Computed values

Formula	Case	Method	Zn–O distance to the 2 nearest O neighbors [angstrom]	k_stretch(Zn–O) for the 2 nearest O atoms [eV/Å²]	Zinc–oxygen separation for the 3rd to 6th closest neighbouring oxygen atoms [angstrom]	Zn–O bond-stretching force constant k (3rd–6th closest O atoms) [eV/Å²]
cassiterite (O2Sn)	zinc substitutional on tin (Zn_Sn), defect charge of -2	HSE06	2.09	2.1	2.12	1.5